Computed values

compound  symmetry  case  theory  remark  highest optical phonon frequency at Γ [cm-1]
cubic La3YN  Pm-3m, no. 221  on the lattice of La3InN  DFT (PBEsol)  without LO-TO splitting  258